Calculated properties

Calculations on a pair made of the hydrogen interstitial and a native oxygen interstitial in IGZO (InGaZnO4) in No. 10 (row-ordered Ga/Zn, charge state -1, C1 symmetry (close to Cs)) with r²SCAN (remark: the defect has a further local mode, which wasn't calculated) yield a distance H···O (to the nearest acceptor that the defect's H faces) of 1.988 Å, a bond length O-H (at the defect) of 0.960 Å and a net spin moment of 0 μB.